Calculated properties

At the RPBE on rescaled r²SCAN geometries level, the bound O–vacancy pair, with the vacancy on the C site, in vanadium(IV) carbide (VC) [Fm-3m] (O coordinated by 6 V) (remark: not checked against measurements; run without spin, though r2SCAN would give the crystal moments) shows an E_b of interstitial O to the vacancy (no ZPE, E_b > 0 for attraction) of 2.57 eV and an O–vacancy binding energy (relative to interstitial O, positive for attraction, with r2SCAN ZPE correction) of 2.57 eV.
According to r²SCAN+rVV10 on rescaled r²SCAN geometries, O trapped at a vacancy of B in ZrB2 [P6/mmm] (O next to 1 B) (remark: not checked against measurements) has an E_b of interstitial O to the vacancy (no ZPE, E_b > 0 for attraction) of 3.15 eV and an O–vacancy binding energy (relative to interstitial O, positive for attraction, with r2SCAN ZPE correction) of 3.18 eV.
At the r²SCAN+rVV10 on rescaled r²SCAN geometries level, the bound O–vacancy pair, with the vacancy on the N site, in Ta4N5 [I4/m] (lowest-energy N site, O coordinated by 5 Ta and 1 N) (remark: not checked against measurements) shows an E_b of interstitial O to the vacancy (no ZPE, E_b > 0 for attraction) of 4.86 eV and an O–vacancy binding energy (relative to interstitial O, positive for attraction, with r2SCAN ZPE correction) of 4.90 eV.